First-principles data

| crystal | symmetry | method | V/N [A^3/atom] |
|---|---|---|---|
| SrTlGaP$_2$ | C2/m | HSE06 | 24.9 |
| NbMoN | Pmn2$_1$ | r2SCAN+SOC | 12.8 |